[SevenNet-0 (machine-learned potential)] CuTaCo2 in P4/mmm, #123: minimum optical phonon frequency ω_min at the Γ point (imaginary modes negative) = 125.7 cm⁻¹
[PET-MAD-S 1.6 (machine-learned potential)] B4Al2P5As in Pmm2, #25: minimum optical phonon frequency ω_min at the Γ point (imaginary modes negative) = 95.51 cm⁻¹
[SevenNet-l3i5 (machine-learned potential)] TiHfNb3Ru5 in Pm, #6: minimum optical phonon frequency ω_min at the Γ point (imaginary modes negative) = 15.08 cm⁻¹
[GGA-PBEsol] 3R-copper indium oxide, biaxially strained by -2% in the (0001) plane: minimum optical phonon frequency ω_min at the Γ point (imaginary modes negative) = 124.2 cm⁻¹
[rVV10] MnZnCl2Br2 in C2/m, #12: minimum optical phonon frequency ω_min at the Γ point (imaginary modes negative) = 59.30 cm⁻¹
[PET-OMAD-S+D3(BJ) (machine-learned potential)] Al3SbPAs in P3m1, #156: minimum optical phonon frequency ω_min at the Γ point (imaginary modes negative) = 50.52 cm⁻¹
[SevenNet-l3i5 (machine-learned potential)] ordered Mg0.2Zn0.8O in R-3m, #166: minimum optical phonon frequency ω_min at the Γ point (imaginary modes negative) = 72.21 cm⁻¹
[PET-OMat-S+D3(BJ) (machine-learned potential)] GaAlBi2 in P-4m2, -2% uniaxial strain along [001]: minimum optical phonon frequency ω_min at the Γ point (imaginary modes negative) = 31.80 cm⁻¹
[SevenNet-0 (machine-learned potential)] Li2ScAlO4 in P-3m1, #164: minimum optical phonon frequency ω_min at the Γ point (imaginary modes negative) = -156.9 cm⁻¹
[MACE-MPA-0 (machine-learned potential)] IrAgRuAl9 in P4mm, #99: minimum optical phonon frequency ω_min at the Γ point (imaginary modes negative) = 40.59 cm⁻¹
[PBE+D3(BJ)] ordered GaTe0.5Se0.5 in P-3m1, #164, -3.6% uniaxial strain parallel to [0001]: minimum optical phonon frequency ω_min at the Γ point (imaginary modes negative) = 25.55 cm⁻¹
[WC] LiRhSc2 in Fm-3m: minimum optical phonon frequency ω_min at the Γ point (imaginary modes negative) = 150.9 cm⁻¹
[PET-MAD-S 1.6 (machine-learned potential)] hexagonal gallium(III) phosphide: minimum optical phonon frequency ω_min at the Γ point (imaginary modes negative) = 81.14 cm⁻¹
[vdW-DF] θ-tantalum mononitride, +1.6% uniaxial strain parallel to [1-100]: minimum optical phonon frequency ω_min at the Γ point (imaginary modes negative) = 480.7 cm⁻¹
[MACE-MPA-0 (machine-learned potential)] ordered Ga0.5In0.5YN2 in P2/m, #10: minimum optical phonon frequency ω_min at the Γ point (imaginary modes negative) = -42.93 cm⁻¹
[r²SCAN] HfCo2 in Fd-3m, #227, pressurized to 3 GPa: minimum optical phonon frequency ω_min at the Γ point (imaginary modes negative) = 120.0 cm⁻¹
[r2SCAN+D3(BJ)] β-gallium(II) selenide, biaxially strained by -2.25% in the (0001) plane: minimum optical phonon frequency ω_min at the Γ point (imaginary modes negative) = 18.90 cm⁻¹
[GGA-PBEsol] In2O3 in P-3m1: minimum optical phonon frequency ω_min at the Γ point (imaginary modes negative) = 101.1 cm⁻¹
[SevenNet-0 (machine-learned potential)] Ca2BiNbO6 in Amm2, #38: minimum optical phonon frequency ω_min at the Γ point (imaginary modes negative) = 49.76 cm⁻¹
[MACE-MPA-0 (machine-learned potential)] FeCoPd2 in I-4m2, #119: minimum optical phonon frequency ω_min at the Γ point (imaginary modes negative) = 130.5 cm⁻¹
[SevenNet-0 (machine-learned potential)] ordered In0.6Ga0.4P0.6As0.4 in R3m, #160, pressurized to 1 GPa: minimum optical phonon frequency ω_min at the Γ point (imaginary modes negative) = 36.91 cm⁻¹
[rVV10] ordered In0.75Ga0.25Se0.75S0.25 in P3m1, #156, pressurized to 4 GPa: minimum optical phonon frequency ω_min at the Γ point (imaginary modes negative) = 27.27 cm⁻¹
[r²SCAN] wurtzite mercuric selenide in P63mc, #186: minimum optical phonon frequency ω_min at the Γ point (imaginary modes negative) = 18.44 cm⁻¹
[GGA-PBE] aluminium oxide (Al2O3) in R3m, #160: minimum optical phonon frequency ω_min at the Γ point (imaginary modes negative) = 218.4 cm⁻¹
[SevenNet-l3i5 (machine-learned potential)] TaNbMo2P4 in P3m1: minimum optical phonon frequency ω_min at the Γ point (imaginary modes negative) = 94.75 cm⁻¹
[MACE-MPA-0 (machine-learned potential)] CuAlI4, sheet, in-plane strain: +0.5%, biaxial: minimum optical phonon frequency ω_min at the Γ point (imaginary modes negative) = -28.50 cm⁻¹
[GGA-PBEsol] Ba2ZrSnO6 in P4/mmm, #123, ε_biax = +2.4% in the (110) plane, all other strains zero: minimum optical phonon frequency ω_min at the Γ point (imaginary modes negative) = 70.53 cm⁻¹, ⟨ε∞⟩ = 4.763, mean long-wavelength refractive index = 2.183
[GGA-PBEsol] wurtzite BeO in P63mc, +3% uniaxial strain along [11-20]: minimum optical phonon frequency ω_min at the Γ point (imaginary modes negative) = 321.1 cm⁻¹, ⟨ε∞⟩ = 3.131 [experimental value: unstrained BeO (wurtzite, P63mc): electronic permittivity = 3]
[MACE-MPA-0 (machine-learned potential)] ZnTiCo6C2 in P4/mmm, #123: minimum optical phonon frequency ω_min at the Γ point (imaginary modes negative) = 103.1 cm⁻¹
[GGA-PBEsol] silver cobaltite (AgCoO2) in R-3m, #166, +0.75% uniaxial strain parallel to [0001]: minimum optical phonon frequency ω_min at the Γ point (imaginary modes negative) = 88.84 cm⁻¹
[GGA-PBE] lead sulphate (PbSO4) in Pmn21, #31: minimum optical phonon frequency ω_min at the Γ point (imaginary modes negative) = 33.39 cm⁻¹
[PET-MAD-S 1.6 (machine-learned potential)] CsRbSnFI5 in Imm2, #44: minimum optical phonon frequency ω_min at the Γ point (imaginary modes negative) = -29.98 cm⁻¹